A (1 0 0)-oriented surface of Ca$_2$SiB$_2$O$_7$ in P$\bar{4}$2$_1$m, tetragonal was studied in DFT-r2SCAN, where its γ$_{surf}$ equals 0.95 J m-2.
Within r2SCAN+rVV10, a (4 1 1)-oriented surface of cubic Na$_3$PS$_4$ (remark: may be polar) is found to have a γ$_{surf}$ of 0.60 J m-2.
A (1 0 0)-oriented surface of pyrite-type SiN$_2$ was studied in DFT-r2SCAN, where its γ$_{surf}$ equals 2.50 J m-2.
A (3 1 0)-oriented surface of quadruple perovskite SrCu$_3$Fe$_4$O$_{12}$ was studied in DFT-r2SCAN, where its γ$_{surf}$ equals 1.19 J m-2.
The (010) surface of Na2SiP2 in Ibam was studied in r2SCAN+rVV10, where its γ$_{surf}$ equals 0.42 J m-2.
Within DFT-r2SCAN, a (20$\bar{2}$1)-oriented surface of YPt$_2$B in P6$_2$22, hexagonal is found to have a γ$_{surf}$ of 1.83 J m-2.
The (100) surface of Zr2Ir in I4/mcm was studied in DFT-r2SCAN, where its γ$_{surf}$ equals 1.96 J m-2.
Within r2SCAN+rVV10, the (211) surface of chalcopyrite ZnSnP2 in I-42d is found to have a γ$_{surf}$ of 0.99 J m-2.